When cubic CuNi2O4 (Fd-3m) is calculated with MACE-MPA-0 (machine-learned potential), the bulk elastic modulus is 139 GPa. When cubic ZnO (F-43m) is calculated with PW91, the bulk elastic modulus is 132 GPa. As measured, ZnO (zincite, P63mc) has a bulk modulus of 139.4 GPa (polycrystal, 298 K, adiabatic, 99% dense, ultrasonic interferometry). When orthorhombic Ba2FeSnO6 (Pmmm) is calculated with PET-OMat-S (machine-learned potential) (remark: doubtful), the bulk elastic modulus is 121 GPa. When hexagonal ScV2N2I (P-6m2) is calculated with PET-OMat-S (machine-learned potential), the bulk elastic modulus is 112 GPa. When Pb2SnZrO6 (P4/mmm) is calculated with SevenNet-l3i5 (machine-learned potential), the bulk elastic modulus is 150 GPa. We ran GFN1-xTB (tight binding) on SnSi5 (P3m1) (on the lattice of GeSi5) and found that its bulk elastic modulus is 100 GPa. We ran rigid-ion Morse (force field) on rhombohedral MgZn4O5 (R3m) and found that its bulk elastic modulus is 145 GPa. When CuAu-ordered GaAlN2 (P-4m2) is calculated with PBE+D3(BJ), the bulk elastic modulus is 188 GPa. When orthorhombic In7P5As2 (Imm2) (Imm2 ordering, 29% unlike pairs) is calculated with PET-OMat-S (machine-learned potential), the bulk elastic modulus is 55 GPa. When TlGaBi2 (P4/mmm) is calculated with SevenNet-0 (machine-learned potential), the bulk elastic modulus is 35 GPa. When Pd is calculated with r2SCAN, the bulk elastic modulus is 185 GPa. Experimentally, Pd (Fm-3m) has a bulk modulus of 195 GPa (fcc, 0 K). When trigonal Zn2SeTe (P3m1) is calculated with PET-OMat-S (machine-learned potential), the bulk elastic modulus is 47 GPa.